LDA gives the tetragonal cupric oxide (101) surface (space group P4_2/mmc, #131) (7.5 Å film) a γ_surf of 0.92 J/m2.
LDA predicts that the C11b niobium disilicide (001) surface (4.1 Å film) has a γ_surf of 2.16 J/m2.
PET-OMat-S (machine-learned potential) gives the tetragonal ZrWTe8 (100) surface (space group P422, #89) (13.2 Å film) a γ_surf of 0.06 J/m2.
PBEsol gives the magnesium oxide (110) surface (22.3 Å film) a γ_surf of 2.33 J/m2. Experiment gives MgO (Fm-3m) a mean surface energy of 1.2 J/m² (298 K).
PET-OMat-S (machine-learned potential) predicts that the (11-20) surface of TiCuAl (space group P3m1) (5.6 Å film) has a γ_surf of 1.39 J/m2.
PET-OMat-S (machine-learned potential) predicts that the monoclinic HfVO4 (100) surface (space group P2_1, #4) (4.8 Å film) (remark: doubtful) has a γ_surf of 1.08 J/m2.
PBEsol predicts that the α-cristobalite-like carbon dioxide (100) surface (space group P4_12_12, #92) (4.1 Å film) (remark: doubtful: it includes the strain energy of another functional's geometry) has a γ_surf of -0.66 J/m2.
PET-OMat-S (machine-learned potential) gives the tetragonal sodium iron arsenide (100) surface (space group P4/nmm, #129) (5.8 Å film) a γ_surf of 0.62 J/m2.
r2SCAN gives the beta-tin nitride (10-10) surface (7.6 Å film) (remark: doubtful: it includes the strain energy of another functional's geometry) a γ_surf of 1.46 J/m2.
PBEsol predicts that the Ruddlesden–Popper KLaTiO4 (100) surface (7.6 Å film) has a γ_surf of 0.84 J/m2.
EAM (force field) gives the orthorhombic WMo (100) surface (space group Cmmm, #65) (11.1 Å film) a γ_surf of 2.77 J/m2.
PBE predicts that the D019 yttrium trialuminide (0001) surface (space group P6_3/mmc, #194) (4.6 Å film) (remark: doubtful: it includes the strain energy of another functional's geometry) has a γ_surf of 1.21 J/m2.
PBE gives the orthorhombic zinc silicon nitride (100) surface (space group Pna2_1, #33) (5.2 Å film) (remark: doubtful: it includes the strain energy of another functional's geometry) a γ_surf of 1.69 J/m2.
PW91 gives the trigonal CdZnSe2 (11-20) surface (space group P3m1, #156) (8.3 Å film) (remark: doubtful: it includes the strain energy of another functional's geometry) a γ_surf of 0.21 J/m2.
MACE-MPA-0 (machine-learned potential) predicts that the MnP-type platinum monogermanide (001) surface (12.1 Å film) has a γ_surf of 0.96 J/m2.
PBEsol predicts that the trigonal BeZn3S3Se (11-20) surface (space group P3m1, #156) (5.6 Å film) has a γ_surf of 0.44 J/m2.